compound; space group; functional; calculated band gap [eV]
CsRbK2Sr4Bi4; I4mm; PBEsol; 0.62